V_O+NH near the interface of amorphous Al2O3 on amorphous InGaZnO4, at a depth of 1.5 Å in amorphous InGaZnO4 from interface 1 by HISS (remark: one site in one model; a metastable level in HSE06; the passivant doesn't stay bonded at the defect; includes a wider rearrangement of the stack; the same calculation in HSE06 missed its lab check) => ε(+4/+3) − E_VBM, a-InGaZnO4 1.83 eV
an O vacancy with added H near the interface of amorphous SiO2 on amorphous InGaZnO4 (model 2), 1.7 Å into the amorphous SiO2 from interface 1 by HISS (remark: one site in one model; a metastable level in HSE06; the passivant doesn't stay bonded at the defect; a nearby site is lower; a lower state of another sort isn't counted; includes a wider rearrangement of the stack; its depth differs with its charge; the same calculation in HSE06 missed its lab check) => ε(+1/-1) − E_VBM, a-InGaZnO4 3.01 eV